Computed values

PBEsol run on Co4Ag3 (R-3m), +1.5% uniaxial strain along [11-20] finished: density of states within about 0.2 eV of the Fermi level = 0.647 states/eV per atom, spin polarisation near the Fermi level = -53.39 %, largest spin moment on one atom = 1.752 μB, energy relative to the unstrained cell = 1.794 meV/atom, uniaxial stress, positive in tension = 2.802 GPa
rSCAN run on Cd2Pt2Mg3 (R-3m, #166) finished: density of states within about 0.2 eV of the Fermi level = 0.340 states/eV per atom
SG4 run on Mg2ScAs2 (P-3m1), -1% biaxial strain in the (10-10) plane finished: density of states within about 0.2 eV of the Fermi level = 0.435 states/eV per atom
rMS-RPBEl run on FeIrPt6 (I4/mmm) finished: density of states within about 0.2 eV of the Fermi level = 0.773 states/eV per atom, spin polarisation near the Fermi level = 8.52 %, largest spin moment on one atom = 3.428 μB
AM05 run on lanthanum orthoferrite (Pm-3m, #221) finished: density of states within about 0.2 eV of the Fermi level = 0.477 states/eV per atom, spin polarisation near the Fermi level = -62.65 %, largest spin moment on one atom = 2.234 μB; vs experiment: LaFeO3 (Pnma): ordered moment 4.6 μB (for Fe)
r²SCAN+rVV10 run on ZrTi2Se5Te (P3m1, #156) finished: density of states within about 0.2 eV of the Fermi level = 0.214 states/eV per atom
r2SCAN run on Ir3NiGe4 (Pm) finished: density of states within about 0.2 eV of the Fermi level = 0.334 states/eV per atom
PBEsol run on Ni2Co4Fe (R3m, #160), -0.5% equibiaxial strain in (0001) finished: density of states within about 0.2 eV of the Fermi level = 1.119 states/eV per atom, spin polarisation near the Fermi level = -57.83 %, largest spin moment on one atom = 2.160 μB, energy relative to the unstrained cell = 0.833 meV/atom, mean in-plane stress, positive in tension = -2.446 GPa
rev-vdW-DF2 run on Pt2SnSSe5 (P3m1, #156) finished: density of states within about 0.2 eV of the Fermi level = 0.121 states/eV per atom
LDA run on LaAu2CuGa2 (P-3m1) finished: density of states within about 0.2 eV of the Fermi level = 0.547 states/eV per atom
HSE06 run on Ga3Cu3Ag (I4mm, #107) finished: density of states within about 0.2 eV of the Fermi level = 0.234 states/eV per atom
LDA run on SnSiC3 (R3m, #160) finished: density of states within about 0.2 eV of the Fermi level = 0.132 states/eV per atom
PBEsol run on PdCu8 (I4/mmm), +2.4% uniaxial strain along [001] (remark: doubtful: the k-mesh, or the interpolation on it, may be too coarse) finished: density of states within about 0.2 eV of the Fermi level = 0.284 states/eV per atom
vdW-DF-cx run on IrRhSrGe2 (I-4m2, #119), +1.5% equibiaxial strain in (110) finished: density of states within about 0.2 eV of the Fermi level = 0.282 states/eV per atom, energy relative to the unstrained cell = 5.730 meV/atom, mean in-plane stress, positive in tension = 3.108 GPa
PBEsol run on GaCuF4 (P-43m, #215), at 4 GPa finished: density of states within about 0.2 eV of the Fermi level = 1.295 states/eV per atom
PBEsol run on Fe4TiMg (F-43m, #216), ε_[111] = -0.5%, uniaxial (remark: doubtful) finished: density of states within about 0.2 eV of the Fermi level = 0.737 states/eV per atom, spin polarisation near the Fermi level = 23.44 %, largest spin moment on one atom = 1.537 μB, magnetocrystalline anisotropy (positive for an easy axis) = 0.000 meV/atom, magnetocrystalline anisotropy per volume (positive for an easy axis) = 0.006 MJ/m³, orbital moment of the most magnetic element = 0.035 μB
mBEEF run on CrBaS2 (P4/nmm, #129) finished: density of states within about 0.2 eV of the Fermi level = 0.140 states/eV per atom, spin polarisation near the Fermi level = 97.96 %, largest spin moment on one atom = 3.660 μB
HSE06 run on TaWNiAl5 (Pmm2) finished: density of states within about 0.2 eV of the Fermi level = 0.330 states/eV per atom, shear modulus (Hill average) = 92.36 GPa, Young's modulus (Hill average) = 232.1 GPa, Poisson's ratio (Hill average) = 0.256, longitudinal speed of sound in a polycrystal = 5.978 km/s, transverse speed of sound in a polycrystal = 3.422 km/s
HSE06+D3(BJ) run on AsTe2 (R-3m) finished: density of states within about 0.2 eV of the Fermi level = 0.575 states/eV per atom
r2SCAN run on Au7Pt2 (P-31m) finished: density of states within about 0.2 eV of the Fermi level = 0.388 states/eV per atom
HSE12s run on Ni2CaSb2 (I4/mmm, #139) finished: density of states within about 0.2 eV of the Fermi level = 0.324 states/eV per atom
r2SCAN run on VNi2Zn3 (P4/mmm), on the lattice of NbNi2Zn3 finished: density of states within about 0.2 eV of the Fermi level = 0.577 states/eV per atom
LDA run on AgSe2Br6 (P-1), at 1 GPa finished: density of states within about 0.2 eV of the Fermi level = 0.367 states/eV per atom
r2SCAN run on Ir3Al5Rh (Imm2, #44), with the lattice vectors of RhCo5Ir3 finished: density of states within about 0.2 eV of the Fermi level = 0.347 states/eV per atom
HSE06 run on Al2Ir2FeMnNb2 (P-4m2, #115), +0.75% equibiaxial strain in (001) finished: density of states within about 0.2 eV of the Fermi level = 0.129 states/eV per atom, spin polarisation near the Fermi level = 81.66 %, largest spin moment on one atom = 1.928 μB
SCAN run on BiScZn (P4/nmm, #129) finished: density of states within about 0.2 eV of the Fermi level = 0.493 states/eV per atom
r2SCAN run on Cr8Al (C2/m), on the lattice of V8Al finished: density of states within about 0.2 eV of the Fermi level = 0.861 states/eV per atom
PBEsol run on Pt2Mo (Immm, #71), at 12 GPa finished: density of states within about 0.2 eV of the Fermi level = 0.571 states/eV per atom, mean Fermi velocity = 5.668 10⁵ m/s
MS0 run on In2NBi (P4/nmm, #129) finished: density of states within about 0.2 eV of the Fermi level = 0.405 states/eV per atom
vdW-DF-cx run on Pt3Se4 (R-3m, #166) finished: density of states within about 0.2 eV of the Fermi level = 0.345 states/eV per atom
r²SCAN+D3(BJ) run on HfTe (P4/nmm, #129), +1.2% equibiaxial strain in (001) finished: density of states within about 0.2 eV of the Fermi level = 0.544 states/eV per atom, mean Fermi velocity = 3.282 10⁵ m/s, energy relative to the unstrained cell = 4.956 meV/atom, mean in-plane stress, positive in tension = 2.608 GPa
PBEsol+SOC run on FeHf2N (R-3m, #166) finished: density of states within about 0.2 eV of the Fermi level = 0.505 states/eV per atom, largest spin moment on one atom = 1.376 μB, largest orbital moment on one atom, in size = 0.062 μB